{"compound": "NiO2Pd", "space_group": "R-3m", "method": "r2SCAN meta-GGA", "remark": "the magnetic order is undecided", "largest atomic magnetic moment [μB]": 1.03, "spontaneous magnetization [T]": 0.29, "absolute spin polarisation at the Fermi level [%]": 74, "magnetic energy difference ΔE = E_other − EFM (lowest-energy other order) [meV per magnetic atom]": 1.5}
{"compound": "CdNa3O5P", "space_group": "Pna2_1", "method": "r2SCAN meta-GGA", "volume [Å^3/atom]": 12.9}
{"compound": "BCsNa2O3", "space_group": "Pmmn", "method": "r2SCAN meta-GGA", "rigidity modulus [GPa]": 26, "Young modulus [GPa]": 66}
{"compound": "C3Cl4Se2", "space_group": "P2_1/m", "method": "r2SCAN+rVV10", "ΔEf [eV/atom]": -0.04}
{"compound": "Br6Cs2NaW", "space_group": "Fm-3m", "method": "r2SCAN+rVV10", "ΔEf [eV/atom]": -1.41}
{"compound": "Cl2GeY2", "space_group": "R-3m", "method": "r2SCAN+rVV10", "net spin moment [μB/atom]": 0.00}
{"compound": "Al2GeTi", "space_group": "I4/mmm", "method": "r2SCAN meta-GGA", "bulk modulus B0 [GPa]": 118}
{"compound": "As3Ba3Ca", "space_group": "R3c", "system": "NSP calculation", "method": "HSEsol", "mass per unit volume [g/cm³]": 5.05}